Simulation summary

LiPtPd2 [P4/mmm, No. 123] / r2SCAN / bulk modulus 155 GPa